With r2SCAN, we obtain for monoclinic Zr25Pd3Ge12 (space group C2) (NSP calculation) a D_calc of 7.24 g/cm3, an atomization energy per atom of 5.80 eV atom⁻¹ and a Fermi-level density of states of 0.643 per eV per atom.